compound, system, method, remark, interatomic distance from the attacked B center to the leaving-group C [Å], r(B_attacked–Br_molecule) [Å], d(Br_molecule–H_transferred) [Å], C(leaving)–H(transferred) distance [Å]
amorphous SiBCN with 8% H (modelled as Si28B24N54C8H10), "reaction B-C + HBr → B-Br + H-C of one molecule with one B-C bond, at one 1.57 Å bond picked as typical, with the attacked B bonded to 2 N and 1 C, and the leaving C to 2 B and 2 Si at angles of 108°, 113° and 114° to the bond, with the molecule beside it, before it reacts", r2SCAN+rVV10, the glass is a bond-switching model, 1.61, 2.16, 1.48, 3.85